Calculated properties

Formula  Space group  Case  Method  Result
CuCdAlS3  Cm  (010) surface, 7.6 Å film  vdW-DF2  ionization potential 5.5 eV
BaSnNb<sub>2</sub>O<sub>8</sub> (barium tin niobium oxide)  C2/m  (100) face, 9.0 Å slab  DFT-r2SCAN  ionization potential 6.2 eV
Co-Cu-Al compound Co<sub>2</sub>Cu<sub>3</sub>Al<sub>2</sub>  R3m  -  PBEsol+DMFT  largest lasting moment of a d shell in the paramagnet 1.247 μB; largest instantaneous moment of a d shell 1.753 μB; mass enhancement of the quasiparticles 2.714
Cu-Al compound Cu<sub>5</sub>Al<sub>4</sub>  I4/mmm  (110) face, 11.1 Å slab  DFT-HSE06  density of states within about 0.2 eV of the Fermi level 0.321 states/eV per atom
Ba-In-Al compound Ba<sub>2</sub>In<sub>5</sub>Al<sub>3</sub>  P-4m2  -  MVS  density of states within about 0.4 eV of the Fermi level 0.236 states/eV per atom
Sn<sub>2</sub>TiS<sub>2</sub>Se<sub>4</sub>  Cm  -  rVV10  density of states within about 0.4 eV of the Fermi level 0.337 states/eV per atom
BaIrP (barium iridium phosphide)  Cmce  -  DFT-PBEsol  density of states within about 0.4 eV of the Fermi level 0.456 states/eV per atom
Ta5Mo4  I4/mmm  (110) surface, 13.6 Å film  DFT (LDA)  work function 4.5 eV